formula  space group  functional  bulk modulus [GPa]
Pd3Au2Ga2  C2/m  r²SCAN  129
Cu3 O6 Pt1  R3  r²SCAN  204
Ba1 C4 O12 Zn3  R32  r²SCAN  110
Nb14 S5  Pnma  r²SCAN  196
Ba2 P1  P-3m1  r²SCAN+rVV10  14
Ca1 Sb2 Y2  P4/mbm  r²SCAN+rVV10  61
Ag2 Ba1 S2  I41/amd  r²SCAN+rVV10  42
Ca1 In6 Ni4  I-42m  r²SCAN  90